Calculated properties

Zr4FeCu3 in Pmmm / MACE-MPA-0 (machine-learned potential) / modulus of rigidity (Hill average): 39.23 GPa / Hill-averaged Young's modulus: 105.7 GPa / VRH Poisson's ratio: 0.348 / polycrystalline longitudinal elastic wave velocity vl: 4.762 km/s / aggregate shear-wave velocity VS: 2.301 km/s / elastic-constant Debye temperature TD: 298.7 K
Ba2SbGeAs in P21/m, on the lattice of Ba2SbSnAs / r2SCAN (remark: doubtful) / density of electronic states g(E) within roughly 0.2 eV on either side of the Fermi level: 0.089 states/eV per atom